Computed values

When tetragonal Ag1 Au1 Ge2 Sr1 in I-4m2, no. 119 is calculated with PBEsol, the lowest q = 0 optical phonon frequency ν_opt (minus sign if imaginary) is 39.91 1/cm.
When V2Al in I4/mmm is calculated with PET-MAD-S 1.6 (machine-learned potential), the lowest q = 0 optical phonon frequency ν_opt (minus sign if imaginary) is 225.9 1/cm.
When orthorhombic chromium(III) phosphide (CrP) in Cmcm, no. 63 is calculated with SevenNet-l3i5 (machine-learned potential), the lowest q = 0 optical phonon frequency ν_opt (minus sign if imaginary) is 148.8 1/cm.
When tetragonal Nb4 W1 in I4/m, no. 87 (biaxially strained by +1.5% in the (001) plane, cell otherwise fixed) is calculated with PBEsol, the lowest q = 0 optical phonon frequency ν_opt (minus sign if imaginary) is 139.6 1/cm.
We ran r²SCAN on AgGeP in R3m and found that its lowest q = 0 optical phonon frequency ν_opt (minus sign if imaginary) is 69.55 1/cm.
When trigonal Cd3 Hg1 Se2 Te2 in P3m1, no. 156 is calculated with PBEsol, the lowest q = 0 optical phonon frequency ν_opt (minus sign if imaginary) is 19.88 1/cm.
We ran PBEsol on rhombohedral C1 Mg1 Zr2 in R-3m, no. 166 and found that its lowest q = 0 optical phonon frequency ν_opt (minus sign if imaginary) is 120.6 1/cm, its ρph(300 K) in the ab plane is 17.16 μΩ cm, its c-axis electron-phonon resistivity at room temperature is 29.46 μΩ cm, its electron-phonon coupling strength λ is 0.153 and its electron mean free path (EMFP) at room temperature is 14.57 nm.
We ran PET-OMat-S (machine-learned potential) on tetragonal Co2 Si2 Ti1 in I4/mmm, no. 139 and found that its lowest q = 0 optical phonon frequency ν_opt (minus sign if imaginary) is 156.0 1/cm.
When trigonal C3 Cr1 Si1 Ti1 in P3m1, no. 156 (keeping the WTiSiC3 lattice) is calculated with PBEsol, the lowest q = 0 optical phonon frequency ν_opt (minus sign if imaginary) is 87.54 1/cm.
When cubic Ca1 Cd2 Sr1 in Fm-3m, no. 225 (keeping the SrCaAg2 lattice) is calculated with LDA, the lowest q = 0 optical phonon frequency ν_opt (minus sign if imaginary) is 78.32 1/cm.
We ran BLYP on tetragonal diplatinum silicide (biaxially strained by +2.4% in the (100) plane, cell otherwise fixed) and found that its lowest q = 0 optical phonon frequency ν_opt (minus sign if imaginary) is 89.66 1/cm.
When tetragonal La1 O8 V2 Y1 in I-4, no. 82 is calculated with PBEsol, the lowest q = 0 optical phonon frequency ν_opt (minus sign if imaginary) is 114.8 1/cm, the relative permittivity εr (electronic contribution, averaged over directions) is 5.030, the long-wavelength index of refraction (isotropic average) is 2.243 and the ne − no is -0.085.
We ran PBEsol on tetragonal Br4 Cs1 Ge1 Rb1 in I4mm, no. 107 (-1% isotropic strain within the (110) plane) and found that its lowest q = 0 optical phonon frequency ν_opt (minus sign if imaginary) is 26.41 1/cm.
When tetragonal Pd2 Ta1 in I4/mmm, no. 139 is calculated with PBEsol, the lowest q = 0 optical phonon frequency ν_opt (minus sign if imaginary) is 128.9 1/cm.
When tetragonal Ge1 O8 Sn3 in P-4m2, no. 115 (under 2.5 GPa) is calculated with PET-MAD-S 1.6+D3(BJ) (machine-learned potential), the lowest q = 0 optical phonon frequency ν_opt (minus sign if imaginary) is 39.88 1/cm.
We ran PET-MAD-S 1.6 (machine-learned potential) on V3P in Pm-3n and found that its lowest q = 0 optical phonon frequency ν_opt (minus sign if imaginary) is 198.0 1/cm.